First-principles data

Within r²SCAN with semicore states, an O atom (bonded to 3 In and 1 Ga at 1.89 to 2.52 Å) in glassy InGaZnO4 (defect-free, quenched sample 1) (remark: such values missed their lab check; a learned potential made the glass) is found to have a C_Q(¹⁷O) of 3.45 MHz.